Simulation summary

HfO2: polar orthorhombic HfO2 with 1 La and 1 Zr added, and 2 Hf and 1 O removed, in charge state −2, structure 9c6bd9
functional: r2SCAN meta-GGA
energy difference ΔE with respect to the starting configuration: -0.50 eV

Si: the Si(001) surface with 4 O added, structure 9a1e33
functional: PBEsol
energy difference ΔE with respect to the starting configuration: -0.85 eV